DFT results

Calculations on Li2Y3Au3 [P63/mcm] with r2SCAN meta-GGA (remark: +2.58 eV and +2.62 eV on other faces) yield an adsorption energy of H less that of S by r2SCAN of 2.04 eV. With r2SCAN meta-GGA, we obtain for α-Pt2Si (slab: large) (remark: −0.03 eV on another face) an adsorption energy of H less that of S by r2SCAN of 0.45 eV. Calculations on RhPt2As4P2 [Pbca] (slab: large) with r2SCAN meta-GGA yield an adsorption energy of H less that of S by r2SCAN of -0.39 eV.